Calculated properties

compound & symmetry & functional & V(300 K) from r2SCAN with phonon contributions [Å³ per atom] \\
\hline
CsVN2 & Fd-3m & r²SCAN+rVV10, at 300 K with vibrations & 17.91 \\
hexagonal ScBC & P6$_{3}$/mmc, No. 194 & r²SCAN, at 300 K with vibrations & 9.04 \\
LiVF3 & R32 & r²SCAN+rVV10, at 300 K with vibrations & 10.72 \\